Simulation summary

We ran r2SCAN-D4//ωB97X-D3(BJ) on the gas-phase ion-pair formation e⁻ + ZnBr → Zn⁺ + Br⁻ + e⁻ (remark: not checked against measurements) and found that its thermochemical threshold energy at 0 K is 7.98 eV.
When the band of the antisymmetric deformation of CH3 bonded to C (2 modes per cell) at the reacting site after the step O-H* + Si(nPr)(OMe)3 → O-Si(nPr)(OMe)2* + MeOH on amorphous SiO2 with 4.1 OH per nm² (1.5 nm² cell) is calculated with rev-vdW-DF2 (remark: not checked against measurements; one small patch, and a learned potential made the glass; the product may have lower forms), the infrared intensity (per cell, field normal to the surface) is 3.4 km/mol.
We ran rev-vdW-DF2 on the reaction AlH(CH3)2* → AlH(CH3)* + CH3* on Al-terminated θ-CuAl2(001) precovered with 15.7 Al per nm² (1.46 nm² cell) (remark: this method missed its lab check on clean surfaces' barriers) and found that its activation barrier from the adsorbed reactant is 0.37 eV, its reverse activation barrier from the separately adsorbed products is 0.52 eV, its energy of the transition state relative to the gas-phase reactant is -1.01 eV and its energy of the transition state less that on the clean surface, both relative to the gas is 0.35 eV.
When monoclinic (P21/c) HfO2 with Sr on 6.25% of the cation sites and compensating vacancies on 3.12% of the O sites, with the dopants filling adjacent cation planes in turn, normal to the polar phase's c axis (stress-free, Hf30Sr2O62 cell) is calculated with LDA, the mean static permittivity (at fixed strain) is 17.2, the lowest principal static permittivity (at fixed strain) is 14.7, the middle principal static permittivity (at fixed strain) is 17.6 and the highest principal static permittivity (at fixed strain) is 19.2.
When adsorbed Ru cluster of size n = 3 on Rh(111) (lowest-energy 3D or upright configuration) is calculated with GGA-PBEsol, the shortest Ru-Ru distance within the cluster is 2.21 Å, the shortest distance to a surface Rh atom is 2.40 Å, the net Bader charge on the cluster is 0.33 e, the net Hirshfeld spin moment on the cluster is 0.0 μB and the adhesion energy against the free cluster frozen in this shape (positive if bound) is 8.79 eV.
When the reaction LaCl3(PMe3)* + PMe3(g) → LaCl3(PMe3)2* at a top La atom (originally bonded to 6 O) on clean (0001)-oriented surface of La$_2$O$_3$ in the hexagonal phase (cell area 1.20 nm²) is calculated with rev-vdW-DF2//r2SCAN+rVV10 (remark: not checked against measurements; a state may be metastable; the last uptake includes an O atom's return to its site), the reaction energy of the ligand's uptake is -0.45 eV.
When the gas-phase dissociative electron attachment e⁻ + Al(NEtMe)2 → Al(NEtMe) + NEtMe⁻ is calculated with B2GP-PLYP-D3(BJ)//ωB97X-D3(BJ) (remark: not checked against measurements), the thermochemical threshold energy at 0 K is 1.44 eV.
We ran LAK on r2SCAN geometries on an O atom (bonded to 3 In; 2.70 Å from the defect) at interstitial H (charge -1; as H on metal; nearest metals In at 1.7 Å, In at 2.1 Å, Zn at 2.5 Å, In at 3.2 Å and In at 3.4 Å) in amorphous In-Ga-Zn oxide (In:Ga:Zn = 2:1:1) (remark: such values missed their lab check; a learned potential made the glass; usually not the lowest form at this charge; includes a lasting rearrangement of the glass) and found that its quadrupole coupling C_Q of ¹⁷O is 4.16 MHz.